Calculated properties

tetragonal TiIrCoGe (#119), (1 0 0) surface, 9.6 Å film
functional: DFT-LDA
work function: 4.4 eV

TiTaB3 (Cmcm), (001) surface, 9.2 Å film
functional: DFT (PBEsol)
work function: 4.3 eV

monoclinic CrPtNi3 (#12), (1 0 0) surface, 6.3 Å film
functional: DFT (r2SCAN)
work function: 4.5 eV

orthorhombic Y2Cu2Ga (#65), (1 1 0) surface, 7.7 Å film
functional: DFT (PBEsol)
work function: 3.0 eV

CaLa, (110) film, about 10 Å thick ({100} on the underlying cubic axes), with Ba for the outermost Ca
functional: optB88-vdW
work function: 1.1 eV

CaMgAu4In2 (R-3m), (11-20) surface, 11.9 Å film
functional: DFT (r2SCAN)
work function: 4.1 eV

SrPt2CuGa (I-4m2), (100) surface, 8.3 Å film
functional: DFT (PBEsol)
work function: 3.7 eV

BaSrIn, (110) slab, about 14 Å thick, with La for the outermost Ba
functional: hybrid DFT (HSE06)
work function: 3.0 eV

trigonal Ta2W (#164), (11-20) surface, 9.1 Å film
functional: r2SCAN+SOC
work function: 4.8 eV

lacunar spinel V4GeSe8, (0 0 1) surface, 15.1 Å film
functional: DFT (r2SCAN)
work function: 4.7 eV

Sc6SiSe5, (010) slab, about 12 Å thick ({110} on the underlying cubic axes), with Fe for the outermost Sc
functional: MS-PBEl
work function: 4.7 eV

hexagonal NbPdSi (#189), (10-10) surface, 9.2 Å film
functional: DFT (PBEsol)
work function: 4.5 eV

Fe2C (diiron carbide), (010) slab, about 10 Å thick
functional: DFT (PBEsol)
work function: 5.0 eV

BaVS3 (barium vanadium sulfide), (110) slab, about 11 Å thick, with Se for the outermost S
functional: SOGGA
work function: 3.5 eV

tetragonal ScTi2Ga4 (#139), (1 0 1) surface, 12.5 Å film
functional: DFT (r2SCAN)
work function: 4.5 eV

ScNiAl2, (001) slab, about 13 Å thick, with Ga for the outermost Al
functional: DFT (PBEsol)
work function: 4.3 eV

Fe2Pt2Ni5, (100) film, about 12 Å thick (on the ordered crystal's own axes), with Co for the outermost Ni
functional: DFT (PBEsol)
work function: 5.1 eV

monoclinic Y2FeC2 (#12), (0 0 1) surface, 11.3 Å film
functional: HSE12s
remark: doubtful
work function: 2.2 eV

cubic MgIr2In (#225), (1 1 0) surface, 8.9 Å film
functional: DFT (r2SCAN)
work function: 4.5 eV

tetragonal Mg4AgGa5 (#123), (1 1 0) surface, 8.4 Å film
functional: hybrid DFT (HSE06)
work function: 3.9 eV

cubic YRhPdIn (#216), (1 1 0) surface, 9.4 Å film
functional: hybrid DFT (HSE06)
work function: 3.6 eV

hexagonal Ti2NSb (#194), (10-10) surface, 13.9 Å film
functional: r2SCAN+SOC
work function: 3.5 eV

ZrAu2 (I4/mmm), (100) surface, 5.3 Å film
functional: DFT (r2SCAN)
work function: 4.2 eV

Ti5CuAl4 (P4/mmm), (101) surface, 8.3 Å film
functional: DFT (PBEsol)
work function: 3.8 eV